Computed values

TiSnS3Se (space group C2/m); HSE (remark: doubtful); calculated band gap 0.38 eV
Ta5Nb2 (space group R-3m); GGA-PBEsol; density of states within about 0.2 eV of the Fermi level 1.356 states/eV per atom; shear modulus (Hill average) 61.01 GPa; Young's modulus (Hill average) 166.1 GPa; elastic constant C11 281.4 GPa; elastic constant C12 159.0 GPa; elastic constant C13 160.4 GPa
Tl6MoO12 (space group R-3); PET-OMAD-S (machine-learned potential); shear modulus (Hill average) 35.53 GPa; Young's modulus (Hill average) 97.52 GPa; elastic constant C11 176.1 GPa; elastic constant C12 104.6 GPa; elastic constant C13 101.5 GPa; elastic constant C33 179.4 GPa
CaGeF6 (space group Fm-3m), at 4 GPa; r²SCAN; lattice constant a 7.941 Å; density 3.006 g/cm³; mean distance to the nearest neighbour 1.833 Å; mean distance from the Ge site to its 6 nearest neighbours 1.783 Å [measured: CaGeF6 (ordered ReO3 type, Fm-3m) at ambient pressure: a = 7.96 Å (high-temperature form, at or above 390 K)]
CaS (space group R3m); MS1; calculated smallest direct gap 3.858 eV [measured: CaS (Fm-3m): smallest direct gap = 5.3 eV]
HfScSi (space group Ima2); r²SCAN; lowest optical phonon at the zone centre (negative if imaginary) 99.27 cm⁻¹
Hf2RhCu3 (space group P4mm); MACE-MPA-0 (machine-learned potential); lowest optical phonon at the zone centre (negative if imaginary) 64.44 cm⁻¹
V6SnGe (space group Pm-3); r²SCAN; energy of formation -0.23 eV per atom
Ba2TlInBr5Cl (space group P1), on the lattice of Sr2TlInBr5Cl; HSE; calculated band gap 3.94 eV
Sc3Ag2Zn (space group P4/mmm); MACE-MPA-0 (machine-learned potential); elastic constant C44 49.61 GPa; Poisson's ratio (Hill average) 0.285; longitudinal speed of sound in a polycrystal 4.437 km/s; transverse speed of sound in a polycrystal 2.432 km/s; elastic Debye temperature 298.0 K
Co3Ir (space group P-6m2); r2SCAN+rVV10; volume 11.8 Å³ per atom
hexagonal Ga2S3 (space group P61), -2% biaxial strain in the (0001) plane; GW (G₀W₀@PBEsol); calculated band gap 3.06 eV [measured: unstrained Ga2S3 (Cc): band gap = 2.8 eV]
Lu3S2 (space group R-3m); HSE; density of states within about 0.2 eV of the Fermi level 0.509 states/eV per atom; shear modulus (Hill average) 54.09 GPa; Young's modulus (Hill average) 132.3 GPa; elastic constant C11 151.6 GPa; elastic constant C12 33.85 GPa; elastic constant C13 52.42 GPa
In2Ga2N3Sb (space group Amm2); PET-MAD-S 1.6 (machine-learned potential) (remark: without LO-TO splitting); top optical phonon 539 cm⁻¹
half-Heusler ErPtBi; r²SCAN (remark: doubtful: the differences between the cells may be largely numerical noise or rounding); density of states within about 0.2 eV of the Fermi level 2.413 states/eV per atom; mean Fermi velocity 0.367 10⁵ m/s; spin polarisation near the Fermi level -96.58 %
AlPS4 (space group I222); RS-DDH; calculated smallest direct gap 4.445 eV